Simulation summary

K2SrIn7 [No. 63], r2SCAN-optimized geometry with lattice parameters a < b < c | LAK | product ρλ of resistivity and mean free path (constant mean free path, along a) 34.0 ×10⁻¹⁶ Ω m² | product ρλ of resistivity and mean free path (constant mean free path, along b) 48.1 ×10⁻¹⁶ Ω m² | product ρλ of resistivity and mean free path (constant mean free path, along c) 52.1 ×10⁻¹⁶ Ω m² | product ρλ of resistivity and mean free path (constant mean free path, from the conductivity's mean over directions) 43.2 ×10⁻¹⁶ Ω m²
fluorite-type LaH2 [Fm-3m], r2SCAN structure | DFT-PBEsol | product ρλ of resistivity and mean free path (constant mean free path) 17.3 ×10⁻¹⁶ Ω m²
Ca2MgPd2 [Immm] | DFT-PBEsol (remark: not checked against measurements) | product ρλ of resistivity and mean free path (constant mean free path, along a) 12.7 ×10⁻¹⁶ Ω m² | product ρλ of resistivity and mean free path (constant mean free path, along b) 13.6 ×10⁻¹⁶ Ω m² | product ρλ of resistivity and mean free path (constant mean free path, along c) 17.3 ×10⁻¹⁶ Ω m² | product ρλ of resistivity and mean free path (constant mean free path, averaged over directions) 14.3 ×10⁻¹⁶ Ω m²
LuNiAl2 [No. 63], after r2SCAN structural relaxation, unit cell with a < c < b | DFT-PBEsol | product ρλ of resistivity and mean free path (constant mean free path, along a) 11.6 ×10⁻¹⁶ Ω m² | product ρλ of resistivity and mean free path (constant mean free path, along b) 18.3 ×10⁻¹⁶ Ω m² | product ρλ of resistivity and mean free path (constant mean free path, along c) 24.9 ×10⁻¹⁶ Ω m² | product ρλ of resistivity and mean free path (constant mean free path, from the conductivity's mean over directions) 16.6 ×10⁻¹⁶ Ω m²
BaPtSi3 [No. 107], r2SCAN-optimized geometry | r2SCAN + spin-orbit coupling | product ρλ of resistivity and mean free path (constant mean free path, along a) 15.7 ×10⁻¹⁶ Ω m² | product ρλ of resistivity and mean free path (constant mean free path, along c) 22.9 ×10⁻¹⁶ Ω m² | product ρλ of resistivity and mean free path (constant mean free path, from the conductivity's mean over directions) 17.6 ×10⁻¹⁶ Ω m²
LiAg2Al [No. 225] | DFT-PBEsol (remark: not checked against measurements) | product ρλ of resistivity and mean free path (constant mean free path) 8.64 ×10⁻¹⁶ Ω m²
RhPb [P6/mmm], r2SCAN structure | DFT-r2SCAN | product ρλ of resistivity and mean free path (constant mean free path, along a) 49.5 ×10⁻¹⁶ Ω m² | product ρλ of resistivity and mean free path (constant mean free path, along c) 6.57 ×10⁻¹⁶ Ω m² | product ρλ of resistivity and mean free path (constant mean free path, from the conductivity's mean over directions) 15.6 ×10⁻¹⁶ Ω m²
AuCu3-type YIn3 [No. 221], r2SCAN-optimized geometry | DFT-PBEsol | product ρλ of resistivity and mean free path (constant mean free path) 11.2 ×10⁻¹⁶ Ω m²
ZrVP [Pnma], r2SCAN structure, axes b < a < c | DFT-r2SCAN | product ρλ of resistivity and mean free path (constant mean free path, along a) 19.8 ×10⁻¹⁶ Ω m² | product ρλ of resistivity and mean free path (constant mean free path, along b) 25.1 ×10⁻¹⁶ Ω m² | product ρλ of resistivity and mean free path (constant mean free path, along c) 21.7 ×10⁻¹⁶ Ω m² | product ρλ of resistivity and mean free path (constant mean free path, from the conductivity's mean over directions) 22.0 ×10⁻¹⁶ Ω m²
Li2IrIn [No. 216], r2SCAN-optimized geometry | DFT-PBEsol | product ρλ of resistivity and mean free path (constant mean free path) 11.5 ×10⁻¹⁶ Ω m²
ZrNiP2 [P4/nmm], r2SCAN structure | DFT-r2SCAN | product ρλ of resistivity and mean free path (constant mean free path, along a) 15.2 ×10⁻¹⁶ Ω m² | product ρλ of resistivity and mean free path (constant mean free path, along c) 56.1 ×10⁻¹⁶ Ω m² | product ρλ of resistivity and mean free path (constant mean free path, from the conductivity's mean over directions) 20.1 ×10⁻¹⁶ Ω m²
CrB4 [No. 71], r2SCAN-optimized geometry with lattice parameters a < b < c | DFT-HSE06 (remark: the lattice has imaginary phonons at 295 K in one or more functionals) | product ρλ of resistivity and mean free path (constant mean free path, along a) 164 ×10⁻¹⁶ Ω m² | product ρλ of resistivity and mean free path (constant mean free path, along b) 38.2 ×10⁻¹⁶ Ω m² | product ρλ of resistivity and mean free path (constant mean free path, along c) 41.7 ×10⁻¹⁶ Ω m² | product ρλ of resistivity and mean free path (constant mean free path, from the conductivity's mean over directions) 53.3 ×10⁻¹⁶ Ω m²
Sc5Si3 [No. 193], r2SCAN-optimized geometry | DFT-r2SCAN | product ρλ of resistivity and mean free path (constant mean free path, along a) 32.6 ×10⁻¹⁶ Ω m² | product ρλ of resistivity and mean free path (constant mean free path, along c) 29.8 ×10⁻¹⁶ Ω m² | product ρλ of resistivity and mean free path (constant mean free path, from the conductivity's mean over directions) 31.6 ×10⁻¹⁶ Ω m²
W5Si3 [I4/mcm] | DFT-PBEsol (remark: not checked against measurements) | product ρλ of resistivity and mean free path (constant mean free path, along a) 14.4 ×10⁻¹⁶ Ω m² | product ρλ of resistivity and mean free path (constant mean free path, along c) 16.8 ×10⁻¹⁶ Ω m² | product ρλ of resistivity and mean free path (constant mean free path, averaged over directions) 15.2 ×10⁻¹⁶ Ω m²
YPdZn [No. 189], r2SCAN-optimized geometry | LAK | product ρλ of resistivity and mean free path (constant mean free path, along a) 21.4 ×10⁻¹⁶ Ω m² | product ρλ of resistivity and mean free path (constant mean free path, along c) 9.10 ×10⁻¹⁶ Ω m² | product ρλ of resistivity and mean free path (constant mean free path, from the conductivity's mean over directions) 14.7 ×10⁻¹⁶ Ω m²
orthorhombic PtSi [Pnma] | r2SCAN + spin-orbit coupling (remark: not checked against measurements; the phonons aren't converged; the lattice has imaginary phonons at 295 K in one or more functionals) | product ρλ of resistivity and mean free path (constant mean free path, along a) 15.1 ×10⁻¹⁶ Ω m² | product ρλ of resistivity and mean free path (constant mean free path, along b) 18.5 ×10⁻¹⁶ Ω m² | product ρλ of resistivity and mean free path (constant mean free path, along c) 18.9 ×10⁻¹⁶ Ω m² | product ρλ of resistivity and mean free path (constant mean free path, averaged over directions) 17.3 ×10⁻¹⁶ Ω m²